Task: estimate the MGGAC result for cubic perovskite SrSiO₃.
Answer: calculated electronic band gap 4.28 eV

Q: What does r2SCAN give for CdSiO₃ (Ibam) (cell parameters taken from ZnSiO₃) (remark: without LO-TO splitting)?
A: The highest phonon wavenumber at q = 0 (without LO–TO splitting) is 1065 cm-1.

Q: What does r2SCAN+rVV10 give for SnPbSi₂S₆ (P312) (remark: without LO-TO splitting)?
A: The highest phonon wavenumber at q = 0 (without LO–TO splitting) is 560 cm-1.

Task: estimate the PBEsol result for RuPt2Zn (I-4m2).
Answer: formation energy -0.10 eV atom⁻¹

Q: What does PBEsol give for stannite-type Cu₂MgSnSe₄?
A: The softest optical mode frequency at q = 0 (negative if unstable) is 51.24 cm-1.

Task: estimate the PBEsol result for MgZn3W4O16 (P2).
Answer: formation energy -2.12 eV atom⁻¹

Q: What does AFQMC give for SnS2 (Ibam)?
A: The crystal binding energy relative to isolated atoms is 3.531 eV atom⁻¹.
In the lab, SnS2 (P-3m1) shows a cohesive energy of 3.49 eV per atom (heats of formation).

Q: What does TASK give for LaInSe2 (Pmn21) (remark: doubtful)?
A: The effective mass of electrons is 1.98 m_e.